First-principles data

Formula  Symmetry  System  Functional  Remark  Result  expt.
cubic Cu2Se  Pn-3m  -  revPBE  -  calculated band gap 1.44 eV  Cu2Se (phase not stated): band gap 1.2 eV
Li3FeN2  Ibam  +1.8% shear strain between [001] and [100]  DFT (PBE)  -  N(E) within ~0.4 eV of E_F 0.355 states/eV per atom; spin polarisation near the Fermi level -40.41 %; max. atomic spin moment m_s 0.804 μB; strain energy per atom 0.479 meV atom⁻¹; shear stress component 0.965 GPa  -
trigonal BGaInSb3  P3m1  -  RPBE  -  atomic volume 29.4 Å^3/atom  -
tetragonal O9Pb3Ti2Zr  P4/mmm  -  DFT (PBE)  -  atomic volume 13.3 Å^3/atom  -
CuAu-I-type MnPt  -  -  DFT (r2SCAN)  not the ground state  longitudinal wave speed c_L in a polycrystal 4.601 km/s; polycrystalline transverse sound velocity 2.426 km/s; Debye temperature (elastic) 327.3 K  -
Pd2Ge  P63/mmc  -  DFT (LDA)  -  atomic volume 14.3 Å^3/atom  -
cubic AlFe3Ge  Pm-3m  -  PET-OMat-S (machine-learned potential)  -  lowest optical phonon frequency at Γ (imaginary shown as negative) -150.3 1/cm  -
GaBAl4N6  Cm  -  DFT (LDA)  -  calculated min. direct gap 4.177 eV  -
trigonal N2TaW  P3m1  -  DFT (LDA)  -  atomic volume 12.0 Å^3/atom  -
trigonal Ag3Br2Cl  P-3m1  -  GFN1-xTB (tight binding)  -  incompressibility 56 GPa  -
GaSc2N3  P-3m1  -  WC  -  calculated band gap 0.76 eV  -
InScN2  P3m1  -  PBE0  -  calculated band gap 3.13 eV  -
NiO  -  atomically thin sheet, ε_biax = -1% in plane  DFT (LDA)  -  N(E) within ~0.2 eV of E_F 1.047 states/eV per atom; spin polarisation near the Fermi level -21.13 %; max. atomic spin moment m_s 0.607 μB  -
Li2TaAsO6  P4/m  on the lattice of Li2TaNbO6  GW (G₀W₀@PBE)  -  calculated min. direct gap 2.284 eV  -
rhombohedral CuFeHf2O6  R3  -  DFT (PBE)  -  mass density 7.945 g/cm3; average nearest-neighbour interatomic distance 2.040 Å; a-axis length 5.389 Å; c 14.27 Å; ⟨d⟩ from the Hf site to its 6 NNs 2.110 Å  -
hexagonal AgCo4Rh  P-6  +4.5% (10-10) biaxial strain, out-of-plane dimension fixed  DFT (PBE)  -  total magnetic moment per atom 1.34 μB/atom  -